Computed values

A Ga atom (bonded to 5 O; 2.66 Å from the defect) at interstitial H (charge +1; as a hydroxyl; nearest metals Ga at 2.3 Å, Ga at 2.7 Å, In at 2.8 Å, Zn at 2.9 Å and In at 3.0 Å) in non-crystalline InGaZnO4 formed by cooling at 3 kelvin per picosecond was studied in LAK on r2SCAN geometries (remark: such values missed their lab check; a learned potential made the glass; includes a lasting rearrangement of the glass), where its quadrupole coupling C_Q of ⁷¹Ga equals 7.2 MHz.